DFT results

r²SCAN+rVV10 shifted to the HSE06 gap predicts that monoclinic indium selenochloride (InSeCl) (P21/c, no. 14) has a direct absorption edge (α = 1 μm⁻¹) of 3.03 eV, a calculated excess of the optical onset over the energy gap of 0.13 eV, a direct absorption edge (α = 10 μm⁻¹) of 3.71 eV, a direct optical absorption coefficient α at λ = 589 nm of 0.00 per μm and a η_max of an ideal 0.5 μm thick solar cell (direct transitions only) of 4.4 %.
r²SCAN+rVV10 shifted to the HSE06 gap predicts that triclinic C12H8Cl2N2O4S (P-1, no. 2) has a direct absorption edge (α = 1 μm⁻¹) of 3.26 eV, a calculated excess of the optical onset over the energy gap of 0.07 eV, a direct absorption edge (α = 10 μm⁻¹) of 4.21 eV, a direct optical absorption coefficient α at λ = 589 nm of 0.00 per μm and a η_max of an ideal 0.5 μm thick solar cell (direct transitions only) of 1.3 %.
r²SCAN shifted to the HSE06 gap predicts that tetragonal NaNiPS4 (I4/mcm, no. 140) has a direct absorption edge (α = 1 μm⁻¹) of 3.23 eV, a calculated excess of the optical onset over the energy gap of 0.62 eV, a direct absorption edge (α = 10 μm⁻¹) of 3.37 eV, a direct optical absorption coefficient α at λ = 589 nm of 0.00 per μm and a η_max of an ideal 0.5 μm thick solar cell (direct transitions only) of 2.2 %.
r²SCAN+rVV10 shifted to the HSE06 gap gives C6H8Li2O10S2 (P-1) a direct absorption edge (α = 1 μm⁻¹) of 5.10 eV, a calculated excess of the optical onset over the energy gap of 0.00 eV, a direct absorption edge (α = 10 μm⁻¹) of 5.11 eV, a direct optical absorption coefficient α at λ = 589 nm of 0.00 per μm and a η_max of an ideal 0.5 μm thick solar cell (direct transitions only) of 0.0 %.
r²SCAN+rVV10 shifted to the HSE06 gap predicts that tetragonal GaPH4Cl4 (I41/a, no. 88) has a direct absorption edge (α = 1 μm⁻¹) of 6.16 eV, a calculated excess of the optical onset over the energy gap of 0.26 eV, a direct absorption edge (α = 10 μm⁻¹) of 6.43 eV, a direct optical absorption coefficient α at λ = 589 nm of 0.00 per μm and a η_max of an ideal 0.5 μm thick solar cell (direct transitions only) of 0.0 %.
r²SCAN shifted to the HSE06 gap gives tetragonal Rb2SrPa2O7 (I4/mmm, no. 139) a direct absorption edge (α = 1 μm⁻¹) of 5.46 eV, a calculated excess of the optical onset over the energy gap of 0.33 eV, a direct absorption edge (α = 10 μm⁻¹) of 6.03 eV, a direct optical absorption coefficient α at λ = 589 nm of 0.00 per μm and a η_max of an ideal 0.5 μm thick solar cell (direct transitions only) of 0.0 %.
r²SCAN shifted to the HSE06 gap+SOC predicts that tetragonal Tl2PbBr2F2 (I4/mmm, no. 139) has a direct absorption edge (α = 1 μm⁻¹) of 3.11 eV, a calculated excess of the optical onset over the energy gap of 0.07 eV, a direct absorption edge (α = 10 μm⁻¹) of 3.62 eV, a direct optical absorption coefficient α at λ = 589 nm of 0.00 per μm and a η_max of an ideal 0.5 μm thick solar cell (direct transitions only) of 3.3 %.
r²SCAN+rVV10 shifted to the HSE06 gap predicts that hexagonal CsNdS2 (P63/mmc, no. 194) (remark: 4f levels left out) has a direct absorption edge (α = 1 μm⁻¹) of 3.50 eV, a calculated excess of the optical onset over the energy gap of 0.43 eV, a direct absorption edge (α = 10 μm⁻¹) of 3.70 eV, a direct optical absorption coefficient α at λ = 589 nm of 0.00 per μm and a η_max of an ideal 0.5 μm thick solar cell (direct transitions only) of 1.1 %.
r²SCAN shifted to the HSE06 gap gives NaCdAlF6 (Pnma) a direct absorption edge (α = 1 μm⁻¹) of 7.40 eV, a calculated excess of the optical onset over the energy gap of 0.28 eV, a direct absorption edge (α = 10 μm⁻¹) of 7.94 eV, a direct optical absorption coefficient α at λ = 589 nm of 0.00 per μm and a η_max of an ideal 0.5 μm thick solar cell (direct transitions only) of 0.0 %.
r²SCAN+U shifted to the HSE06 gap predicts that monoclinic CrVCl4 (C2/c, no. 15) has a direct absorption edge (α = 1 μm⁻¹) of 3.24 eV, a calculated excess of the optical onset over the energy gap of 0.07 eV, a direct absorption edge (α = 10 μm⁻¹) of 5.79 eV, a direct optical absorption coefficient α at λ = 589 nm of 0.00 per μm and a η_max of an ideal 0.5 μm thick solar cell (direct transitions only) of 2.4 %.
r²SCAN+rVV10 shifted to the HSE06 gap predicts that CsBr3 (Pnma) has a direct absorption edge (α = 1 μm⁻¹) of 3.36 eV, a calculated excess of the optical onset over the energy gap of 0.09 eV, a direct absorption edge (α = 10 μm⁻¹) of 3.43 eV, a direct optical absorption coefficient α at λ = 589 nm of 0.00 per μm and a η_max of an ideal 0.5 μm thick solar cell (direct transitions only) of 1.9 %.
r²SCAN+rVV10 shifted to the HSE06 gap predicts that monoclinic Al2SeSBr2 (Cm, no. 8) has a direct absorption edge (α = 1 μm⁻¹) of 4.70 eV, a calculated excess of the optical onset over the energy gap of 0.58 eV, a direct absorption edge (α = 10 μm⁻¹) of 5.36 eV, a direct optical absorption coefficient α at λ = 589 nm of 0.00 per μm and a η_max of an ideal 0.5 μm thick solar cell (direct transitions only) of 0.0 %.
r²SCAN+rVV10 shifted to the HSE06 gap gives hexagonal LaHoH2I4 (P-6m2, no. 187) (remark: 4f levels left out) a direct absorption edge (α = 1 μm⁻¹) of 4.07 eV, a calculated excess of the optical onset over the energy gap of 0.54 eV, a direct absorption edge (α = 10 μm⁻¹) of 4.39 eV, a direct optical absorption coefficient α at λ = 589 nm of 0.00 per μm and a η_max of an ideal 0.5 μm thick solar cell (direct transitions only) of 0.4 %.
r²SCAN+rVV10 shifted to the HSE06 gap predicts that trigonal NaTlSrCl6 (P-31c, no. 163) has a direct absorption edge (α = 1 μm⁻¹) of 3.61 eV, a calculated excess of the optical onset over the energy gap of 0.03 eV, a direct absorption edge (α = 10 μm⁻¹) of 4.24 eV, a direct optical absorption coefficient α at λ = 589 nm of 0.00 per μm and a η_max of an ideal 0.5 μm thick solar cell (direct transitions only) of 0.8 %.
r²SCAN shifted to the HSE06 gap predicts that rhombohedral PdSiF6 (R-3, no. 148) has a direct absorption edge (α = 1 μm⁻¹) of 4.57 eV, a calculated excess of the optical onset over the energy gap of 0.21 eV, a direct absorption edge (α = 10 μm⁻¹) of 4.72 eV, a direct optical absorption coefficient α at λ = 589 nm of 0.00 per μm and a η_max of an ideal 0.5 μm thick solar cell (direct transitions only) of 0.0 %.
r²SCAN+rVV10 shifted to the HSE06 gap predicts that C13H16N2O6 (P-1) has a direct absorption edge (α = 1 μm⁻¹) of 4.56 eV, a calculated excess of the optical onset over the energy gap of 0.09 eV, a direct absorption edge (α = 10 μm⁻¹) of 4.69 eV, a direct optical absorption coefficient α at λ = 589 nm of 0.00 per μm and a η_max of an ideal 0.5 μm thick solar cell (direct transitions only) of 0.0 %.